According to DFT-r2SCAN, a neutral Fe vacancy (site 1 of 6) in Fe14GaGe (Cmmm) (32-atom cell) has an average outward displacement of the defect's nearest neighbors of -0.113 Å and a maximum host-atom displacement Δr_max of 0.143 Å.
According to DFT-PBEsol, the neutral Ba vacancy (VBa) (site 2 of 5) in Ba₃Ge₄ (Cmmm) (calculated in a cell of 28 atoms) has an average outward displacement of the defect's nearest neighbors of -0.001 Å and a maximum host-atom displacement Δr_max of 0.209 Å.
At the DFT-r2SCAN level, the neutral Sb vacancy (VSb) in CsK₂Cu₃Sb₂ (R3̄m) (calculated in a cell of 32 atoms) shows an average outward displacement of the defect's nearest neighbors of -0.076 Å and a maximum host-atom displacement Δr_max of 0.486 Å.
According to DFT-r2SCAN, the neutral Se vacancy (VSe) (site 3 of 3) in Cd₇Se₅Te₂ (I4̄m2) (calculated in a cell of 28 atoms) has an average outward displacement of the defect's nearest neighbors of -0.012 Å and a maximum host-atom displacement Δr_max of 0.837 Å.